{"formula": "Hf6AlInP2", "sg": "Amm2", "xc": "HSE06 hybrid DFT", "formation energy from the elements [eV/atom]": -0.71}
{"formula": "In3Te(110) surface", "sg": "P4/mmm, #123", "case": "5.6 Å film", "xc": "DFT (PBEsol)", "near-Fermi-level density of states (DOS, window half-width ≈ 0.2 eV) [states/eV per atom]": 0.521}
{"formula": "KBiSTe(11-20) surface", "sg": "R3m, #160", "case": "8.6 Å film", "xc": "SG4", "remark": "doubtful: it includes the strain energy of another functional's geometry", "surface energy γ [J/m²]": 0.31}
{"formula": "Hf5Te4", "sg": "I4/m, #87", "case": "Pt dopant on a Hf site (Pt_Hf) (12-fold site), 6.67% Pt", "xc": "r2SCAN meta-GGA", "near-Fermi-level density of states (DOS, window half-width ≈ 0.4 eV) [states/eV per atom]": 0.539}
{"formula": "Cs2InCl5", "sg": "I4mm, #107", "case": "Cd dopant on an In site (Cd_In), 1 in 4", "xc": "r2SCAN meta-GGA", "cell length a [Å]": 7.680, "c-axis length [Å]": 9.804, "average nearest-neighbor distance at the 5-coordinate dopant site [Å]": 2.510, "relative change in volume per atom [%]": -0.702}
{"formula": "FrNaH2(100) surface", "sg": "P4/nmm, #129", "case": "13.5 Å film", "xc": "DFT (PBEsol)", "EA [eV]": 1.15}
{"formula": "Zr2MoGe2", "sg": "P4/mbm", "xc": "DFT (PBEsol)", "remark": "doubtful", "C11 [GPa]": 269.3, "C12 [GPa]": 150.9}
{"formula": "Ru2CuAl3(100) surface", "sg": "P4/nmm, #129", "case": "4.2 Å film", "xc": "HSE12s", "calculated electronic band gap [eV]": 0.00}
{"formula": "YbCeSe3(100) surface", "sg": "Cmcm, #63", "case": "8.0 Å film", "xc": "DFT (PBEsol)", "surface energy γ [J/m²]": 0.81}
{"formula": "ScNi4Au", "sg": "F-43m, #216", "xc": "r2SCAN+rVV10", "formation energy from the elements [eV/atom]": -0.38}
{"formula": "ZrSe2", "sg": "P-6m2", "xc": "DFT-LDA", "remark": "doubtful: it includes the strain energy of another functional's geometry", "formation energy from the elements [eV/atom]": -1.25}
{"formula": "Zr4NiSi4", "sg": "C2/m", "xc": "OFR2", "remark": "doubtful: the average over energy may be far from the value at the Fermi level itself, and can even change the other way", "near-Fermi-level density of states (DOS, window half-width ≈ 0.4 eV) [states/eV per atom]": 0.472}
{"formula": "Cs3Rb2CuBiSb", "sg": "R3m, #160", "xc": "r2SCAN meta-GGA", "average volume per atom [Å3/atom]": 43.3}
{"formula": "TiNb2Mo", "sg": "Fm-3m", "case": "(110) surface, 9.1 Å film", "xc": "HISS", "calculated electronic band gap [eV]": 0.00}
{"formula": "ordered ZnGeSb1.5P0.5", "sg": "C2, #5", "xc": "r2SCAN meta-GGA", "average volume per atom [Å3/atom]": 26.1}
{"formula": "Rb2LiRhH6", "sg": "P-3m1, #164", "case": "neutral Li vacancy (V_Li), 60-atom cell", "xc": "DFT-LDA", "calculated largest spacing between adjacent energy levels near the Fermi level [eV]": 2.319, "calculated ε(lowest unoccupied) − ε(highest occupied) [eV]": 0.078}